Simulation summary

r2SCAN meta-GGA run on C14 Laves phase TaCo2, (10-10) surface plane, Ta2Co-terminated, with 2 Co beneath finished: work function φ = 4.24 eV
r2SCAN meta-GGA run on LaMn4Al8 (I4/mmm), (101) surface plane, terminated by a half layer of Al, with LaMn2Al2 beneath finished: work function φ = 3.69 eV
r2SCAN meta-GGA run on gamma-Ni31Si12, (10-11) surface plane, terminated by a half layer of Ni, with Ni beneath finished: work function φ = 4.65 eV
r2SCAN meta-GGA run on Heusler Pd2MnSn, (110) surface plane, Pd2MnSn-terminated, with Pd2MnSn beneath finished: work function φ = 4.45 eV
r2SCAN meta-GGA run on Sr2NiPt3Al4 (P-4m2), (101) surface, ending in NiAl over PtAl finished: work function φ = 4.42 eV
r2SCAN meta-GGA run on Sm2Cr2C3 (C2/m), (100) surface, ending in half a plane of C over Sm finished: work function φ = 3.51 eV
r2SCAN meta-GGA run on DyCd3 (Cmcm), (010) surface, ending in 2 Cd over Dy finished: work function φ = 3.97 eV
r2SCAN meta-GGA run on FeTe2 (Pa-3), (100) surface plane, terminated by a half layer of Fe, with Te beneath finished: work function φ = 4.95 eV
r2SCAN meta-GGA run on HgMo6S8 Chevrel phase, (11-20) surface plane, S-terminated, with MoS beneath finished: work function φ = 5.31 eV
r2SCAN meta-GGA run on HfAuGa (P-6m2), (10-11) surface plane, Au-terminated, with Hf beneath finished: work function φ = 4.31 eV
r2SCAN meta-GGA run on MnZr2Se4 (C2/m), (201) surface, ending in Mn0.5Se0.5 (out of MnSe2) over half a plane of Zr, half a plane of Se, half a plane of Se, half a plane of Zr, Mn0.5Se1.5 (out of MnSe2) and Zr finished: work function φ = 3.91 eV
r2SCAN meta-GGA run on skutterudite RhAs3, (110) surface plane, As-terminated, with 2 As beneath finished: work function φ = 4.93 eV
r2SCAN meta-GGA run on Fe7Zn (I4/mmm), (101) surface plane, terminated by a half layer of Zn, with Fe beneath finished: work function φ = 4.28 eV
r2SCAN meta-GGA run on Zr2Au (I4/mmm), (001) surface, ending in Zr over Zr finished: work function φ = 3.67 eV
r2SCAN meta-GGA run on Mn3GaN (Pm-3m), (100) surface plane, Mn2N-terminated, with MnGa beneath finished: work function φ = 3.64 eV
r2SCAN meta-GGA run on Heusler ScNi2Ga, (100) surface plane, terminated by 2 Ni, with ScGa beneath finished: work function φ = 4.56 eV
r2SCAN meta-GGA run on Ti3GeN (Cmcm), (001) surface, ending in TiGe over Ti finished: work function φ = 4.06 eV
r2SCAN meta-GGA run on Y2Rh3Ge (R-3m), (0001) surface, ending in Ge over Y finished: work function φ = 3.48 eV
r2SCAN meta-GGA run on BaMg4Sn2 (P4_2/mnm), (100) surface plane, Sn-terminated, with Mg beneath finished: work function φ = 3.89 eV
r2SCAN meta-GGA run on MnAl4 (Cm), (001) surface plane, terminated by 2 Al, with Al beneath finished: work function φ = 4.24 eV
r2SCAN meta-GGA run on Ba3Zn4Si2 (C2/m), (20-1) surface plane, Ba-terminated, with Zn beneath finished: work function φ = 2.05 eV
r2SCAN meta-GGA run on Ag2Zn2F7 (Fd-3m), (110) surface, ending in half a plane of F over half a plane of AgZn, half a plane of F and AgZnF3 finished: work function φ = 7.09 eV
r²SCAN+rVV10 run on Ba12RhPd5 (C2/m), (001) surface plane, terminated by 3 Ba, with RhPd2 beneath finished: work function φ = 2.31 eV
r2SCAN meta-GGA run on BaPt2Si2 (C2/c), (31-3) surface plane, BaPt2Si-terminated, with 2 Si beneath finished: work function φ = 3.69 eV